We ran r2SCAN+rVV10 on Cl₄Cs₂I₂Ti (space group I4/mmm) and found that its magnitude of CQ(Ti) is 21.1 MHz, its highest NQR transition frequency for Ti is 4.52 MHz, its principal EFG component Vzz at the I site is 31.6 ×10²¹ V/m², its asymmetry parameter of the electric field gradient at I is 0.00, its magnitude of CQ(I) is 526 MHz and its highest NQR transition frequency for I is 158 MHz.